First-principles data

wurtzite zinc(II) selenide, +1% uniaxial strain along [0001] | PBEsol | computed energy gap 1.23 eV; vs observed: unstrained ZnSe (wurtzite, P63mc): band gap = 2.8 eV (0 K, direct)